added Ti atom in a-Si₃N₄, net charge 0, mean of per-cell minimum-energy sites by r²SCAN+rVV10 on r²SCAN geometries (remark: not checked against measurements; a learned potential made the glass; the guest binds to a flaw of the glass in some cells; the glass settled further in some cells) => insertion energy relative to bulk Ti -0.34 eV, solution energy relative to a free Ti atom -5.22 eV
VSi2 (P6222), free-standing 0.82 nm diameter [0001] nanowire, 27 atoms per repeat, as V9Si18, 300 K, current along the wire by PBEsol on rescaled r²SCAN geometries (remark: not checked against measurements; another spin state competes) => ballistic conductance Gb 1.79 G₀, area-normalized ballistic conductance 0.260 ×10¹⁵ S/m², Sharvin conductance per unit area relative to the bulk value 0.595, conductivity ratio σ/σ_bulk assuming equal, constant relaxation times 0.226, ratio of majority-spin to total ballistic conductance 53 %
IrSi (Pnma, #62), sulfur interstitial defect, P_S₂ = 1 bar, solid solution only, compounds not considered by r²SCAN+rVV10 on rescaled r²SCAN geometries (remark: not checked against measurements) => common logarithm of the equilibrium S-to-host atom ratio in solid solution at 100 °C -35.7, common logarithm of the equilibrium S-to-host atom ratio in solid solution at 400 °C -22.3, common logarithm of the equilibrium S-to-host atom ratio in solid solution at 800 °C -16.0
oxygen vacancy near the interface of (0001)-oriented GaN with HfO₂, 0.8 Å into the amorphous HfO2 from interface 1, the Ga face, (0001), of GaN against HfO2, at a site bonded to 1 Ga + 2 Hf, Fermi level at the VBM of GaN, against O2 molecules by HISS (remark: one site in one model; includes a wider rearrangement of the stack; not converged with the cell's size; a lower structure may be missing; not checked against measurements) => E_f (q = +2) 0.28 eV
H₂* dissociation to 2 H* on Rh(111) + 2.5 Me-amd/nm², 1.57 nm² cell, Me-amd: N,N'-dimethylacetamidinate by r²SCAN+rVV10//rev-vdW-DF2 (remark: the same calculation in rev-vdW-DF2 missed its lab check on clean surfaces' barriers; the slab's lower magnetic state isn't used; the clean surface's cell may differ in width) => difference in gas-referenced transition-state energy between the covered and clean surfaces (covered − clean) 0.12 eV
amorphous InGaZnO_x (In/Ga/Zn molar ratio 3/2/1), O atom (bonded to 2 In, 1 Ga and 1 Zn; 3.88 Å from the defect) at interstitial H (charge -1; as H on metal; nearest metals Zn at 1.7 Å, Zn at 1.8 Å, Ga at 3.1 Å, Zn at 3.1 Å and Ga at 3.2 Å) by LAK on r²SCAN geometries (remark: such values missed their lab check; a learned potential made the glass; usually not the lowest form at this charge) => NQCC C_Q for ¹⁷O -2.52 MHz
polar orthorhombic ZrO₂ (space group 29) with cation-site K at 6.25% and compensating O vacancies on 4.69% of the O sublattice, fully relaxed, single Zr₃₀K₂O₆₁ SQS by HSE06 on r²SCAN+rVV10 geometries (remark: not checked against measurements; a more distorted form of the stress-free polar phase is lower) => theoretical electronic band gap (counting any defect levels) 5.0 eV
alpha-quartz SiO2 (P3221), Zr on Si's site next to interstitial F, charge 0, spin 1/2, about C1 symmetry by r²SCAN on HSE06 geometries => summed spin population Σρ(F) 0.23 electrons, summed spin population Σρ(O) 0.79 electrons, summed spin population Σρ(Si) -0.01 electrons, summed spin population Σρ(Zr) -0.01 electrons
(111)-oriented silicon in which every top surface atom carries one H atom, etch step (*Si)3Si• + IF5(g) → (*Si)3SiF + IF4(g) (the dangling bond taking F from IF5), simulation box with 1.15 nm² in-plane area by r²SCAN+rVV10 (remark: its k-points omit Γ, so the gap may be too wide) => slab HOMO energy vs. vacuum before the reaction step -5.06 eV, lowest unoccupied orbital energy of the initial slab on the absolute vacuum scale -3.96 eV, E_HOMO − E_vac of the slab (after the step, any gaseous product desorbed) -5.25 eV
amorphous indium gallium oxide with an atomic In:Ga ratio of 1:1, O atom (bonded to 1 In and 2 Ga; 2.97 Å from the defect) at an O vacancy (charge 0; the missing O was bonded to 3 Ga; nearest metals Ga at 1.5 Å, Ga at 1.6 Å, Ga at 2.4 Å, In at 3.4 Å and Ga at 3.4 Å) by DFT (r2SCAN) (remark: not checked against measurements; a learned potential made the glass; with the core hole its sign may differ) => ΔEB(O 1s, initial state) with respect to the pristine-film O average -0.03 eV, defect-induced initial-state shift in the O 1s binding energy of the same atom -0.13 eV
reaction Ir(C2H4)2(acac)(g) + 7 O3(g) → Ir(s) + 9 CO(g) + 15/2 H2(g) + 7 O2(g), acac: acetylacetonate by CCSD(T) with measured sublimation enthalpies => reaction enthalpy at 298 K -18.77 eV
zinc-blende ZnSe (F-43m, #216), selenium vacancy, total spin moment of 0 μB in the +2 charge state and 1 μB in the +1 charge state by DD-r²SCAN + one-dimensional multiphonon theory with HSE06 coupling (remark: one charge is never the lowest (negative U); one vibration describes it poorly; from an extrapolated curve; such values missed their lab check badly, and real capture can be far faster) => σp(T = 300 K) for direct multiphonon capture of a hole at a defect of charge +1 7.6e-21 cm²